Task: estimate the ωB97M-V/SMD//B3LYP-D4 result for the third transition state in the aqueous cleavage of the Si-O bond of SiF3-OSiH3 (a cluster model of SiO2) by HF2⁻ (6 further explicit waters, etchant at 1 mol/L, associative path; at this point: H transfer).
Answer: Si-O Wiberg bond order (bond to the leaving group) 0.43, intrinsic atomic orbital charge on the central Si 2.00 e and intrinsic atomic orbital charge on the leaving O -0.89 e

Q: What does ωB97M-V//ωB97X-D3(BJ) give for the reactant complex of the gas-phase protolysis Pt(CH3)2(cod) + HBr → Pt(CH3)(cod)Br + CH4 (singlet; cod: 1,5-cyclooctadiene) (remark: not checked against measurements)?
A: The enthalpy at 298 K relative to the separated reactants is -28.7 kJ/mol.

Q: What does BEEF-vdW + harmonic transition-state theory on rescaled rev-vdW-DF2 geometries and vibrations give for O out-diffusion at the stepped Rh(211) surface (oxygen overlayer of 5.6 atoms/nm² (4 per cell), most loosely bound atom migrating from its most stable interstitial site in the top 2.15 Å to its most stable adsorption site, others left adsorbed) (remark: not checked against measurements)?
A: The log10 of the rate constant in s⁻¹ (200 °C) is 9.2, the log10 of the rate constant in s⁻¹ (300 °C) is 9.9 and the log10 of the rate constant in s⁻¹ (400 °C) is 10.4.

Q: What does optB86b-vdW on r2SCAN geometries give for an Au(Zr) center in cubic CZr (No. 225) (Δμi ≤ 0 and vacancy E_f ≥ 0 as the only bounds on the rich limits, no limits from other compounds) (remark: not checked against measurements)?
A: The solution energy (Zr-rich, Au from bulk Au) is 6.10 eV and the solution energy (C-rich, Au from bulk Au) is 4.92 eV.

Q: What does HSE give for the Al(Si)–Ge(Si) pair in low quartz (O2Si) (total magnetic moment 2 μB for q = +1 and 1 μB for q = 0, metastable configuration at q = +1) (remark: the pair isn't bound at some charges; from an extrapolated curve; such barriers missed their lab check, and real ones can be far lower)?
A: The classical capture barrier from the configuration-coordinate curves (hole capture at charge 0) is 0.19 eV and the Marcus capture barrier (hole capture at charge 0) is 0.20 eV.

Q: What does LAK on r2SCAN geometries give for an O atom (of a hydroxyl; neighbours Ga at 2.06 Å (which has 6 O), Zn at 2.07 Å (4 O), Ga at 2.25 Å (5 O); H at 0.971 Å; 0.97 Å from the defect) at interstitial H (charge +1; as a hydroxyl; nearest metals Ga at 2.3 Å, Zn at 2.3 Å, Ga at 2.6 Å, Ga at 2.7 Å and Ga at 2.8 Å) in amorphous Ga-Zn oxide (Ga:Zn = 5:1) (remark: such values missed their lab check; a learned potential made the glass; includes a lasting rearrangement of the glass)?
A: The quadrupole coupling C_Q of ¹⁷O is -6.74 MHz and the field-gradient asymmetry η is 0.44.

Task: estimate the PBEsol ΔSCF on r2SCAN+rVV10 geometries result for a surface Ti atom (bonded to H and 5 N; level with the adsorbate-free surface's top heavy atom) beside reacted BuPO3H2 (split into C4H10O3P (on Ti) and H (on Ti)) on bare TiN(100) (coverage 0.56 per nm²) (remark: its lab check passed, but had no case like this; other products may be lower).
Answer: core-level Ti 2p3/2 binding-energy shift (relative to the substrate's own line) 0.11 eV

Task: estimate the r2SCAN ΔSCF on r2SCAN+rVV10 geometries result for a Ga atom (bonded to 3 C, and to F of the surface) of intact adsorbed GaMe3 on (0001)-oriented AlN with three-quarters of a monolayer of fluorine atoms, referenced to the topmost aluminum layer (at a coverage of 1.00/nm²) (remark: not checked against measurements; the slab has an unscreened polarization field; at best metastable, as a reacted form is lower; a bond of the surface opens).
Answer: core-level Ga 2p3/2 binding-energy shift (relative to Ga bonded to 3 C in gaseous GaMe3) 0.59 eV, initial-state part of the Ga 2p3/2 shift (relative to Ga bonded to 3 C in gaseous GaMe3) 1.65 eV and final-state (screening) part of the Ga 2p3/2 shift (relative to Ga bonded to 3 C in gaseous GaMe3) -1.06 eV

Q: What does r2SCAN+rVV10 give for the etch step (*Ge)GeBr3 + HF(g) + H2O(g) → *GeH + GeBr3F(g) + H2O(g) (HF breaking the last Ge-Ge back bond, with H2O as the proton's relay) on Ge(111), with one H on each top Ge atom (1.25 nm² cell)?
A: The length of the new Ge-H bond in the product is 1.54 Å.

Task: estimate the r²SCAN result for a Zn atom (bonded to 4 O; 2.48 Å from the defect) at interstitial H (charge -1; as a hydroxyl; nearest metals Zn at 2.5 Å, Zn at 2.6 Å, In at 2.8 Å, Ga at 3.0 Å and In at 3.2 Å) in amorphous In-Ga-Zn-O (In:Ga:Zn = 2:1:3) (remark: such values missed their lab check; a learned potential made the glass; it may ionize in a larger cell; metals trap two of the electrons, and in HSE06 such forms are almost never as stable as charge +1; includes a lasting rearrangement of the glass).
Answer: quadrupole coupling C_Q of ⁶⁷Zn 23.3 MHz and field-gradient asymmetry η 0.56

Q: What does GGA-PBEsol give for the band of the O-H stretch of hydrogen-bonded OH bonded to three Al (4 modes per cell) at the reacting site before the step O-H* + HfCl4 → O-HfCl3* + HCl on hydroxylated α-Al2O3(1-102), with 4.1 terminal OH and 4.1 bridging OH per nm² (1.2 nm² cell)?
A: The mean length of the stretching bonds is 1.053 Å.

Q: What does r²SCAN give for an O atom (bonded to 3 Ga at 1.86 to 2.18 Å) in amorphous In-Ga mixed oxide with a molar In-to-Ga ratio of 1:5 (non-defective cell, melt-quench realization 3) (remark: such values missed their lab check; a learned potential made the glass)?
A: The quadrupole coupling C_Q of ¹⁷O is 5.68 MHz and the field-gradient asymmetry η is 0.63.